* aqueous-phase Si–O bond scission in the SiO2 model cluster Si(OSiH3)2(OH)-OSiH3 by H2O with the assistance of ethylenediamine (EDA), 3 further explicit waters, etchant at 1 mol/L, associative path: ωB97M-V/C-PCM//B3LYP-D4 (remark: this method missed its lab check; the change with temperature is unreliable) common logarithm of the transition-state theory (TST) rate per bond per second in 1 molar etchant at 80 °C 3.3
* amorphous Ga-Zn oxide (Ga:Zn = 1:2), O atom (neighbours Zn at 1.87 Å (which has 4 O), Zn at 1.88 Å (4 O), Zn at 1.93 Å (4 O); 2.84 Å from the defect) at an O vacancy holding one H (charge -1; as H on metal; the missing O was bonded to 4 Zn; nearest metals Zn at 1.6 Å, Zn at 1.8 Å, Zn at 1.9 Å, Zn at 2.1 Å and Zn at 2.9 Å): DFT (r2SCAN) (remark: such values missed their lab check; a learned potential made the glass; it may ionize in a larger cell; metals trap two of the electrons, and in HSE06 such forms are almost never as stable as charge +1) ¹⁷O quadrupole coupling constant (C_Q) 4.36 MHz, electric field gradient asymmetry parameter 0.58
* bare Rh(111), surface Rh atom (bonded to 9 Rh, and to S of the adsorbate; 0.1 Å above the adsorbate-free surface's top heavy atom; one of 3 alike) beside reacted SOCl2 (split into OS (on Rh) and 2 × Cl (on Rh)), coverage 1.01 per nm²: PBEsol ΔSCF on r2SCAN+rVV10 geometries (remark: other products may be lower) Fermi-referenced Rh 3d5/2 XPS binding energy calibrated to a single measured peak 307.00 eV, Rh 3d5/2 binding energy shift relative to the substrate peak -0.22 eV
* F2 on O-terminated TiN(111), with a full O layer occupying the next N layer's sites, coverage 1.08 per nm², intact: r2SCAN+rVV10 (remark: not checked against measurements; a lower site may have been missed; an idealized termination; at best metastable, as a reacted form is lower in r2SCAN+rVV10) adsorption energy (negative if bound) -0.15 eV